DFT results

Task: estimate the r2SCAN ΔSCF on r2SCAN+rVV10 geometries result for a C atom (in C7H9Ru; bonded to H, 2 C and Ru; one of 4 alike) of the adsorbed product of the step O-H* + Ru(EtCp)(dmpd) → O-Ru(EtCp)* + Hdmpd (dmpd = 2,4-dimethylpentadienyl) on SiO2(101) (α-cristobalite, single SiOH: 4.9 nm⁻²) (surface coverage 0.61 nm⁻²) (remark: not checked against measurements; the product may have lower forms).
Answer: core-level C 1s binding-energy shift (relative to C bonded to H, 2 C and Ru in gaseous Ru(EtCp)(dmpd), C-C 1.43 Å, C-Ru 2.22 Å) 0.55 eV, initial-state part of the C 1s shift (relative to C bonded to H, 2 C and Ru in gaseous Ru(EtCp)(dmpd), C-C 1.43 Å, C-Ru 2.22 Å) 0.80 eV and final-state (screening) part of the C 1s shift (relative to C bonded to H, 2 C and Ru in gaseous Ru(EtCp)(dmpd), C-C 1.43 Å, C-Ru 2.22 Å) -0.25 eV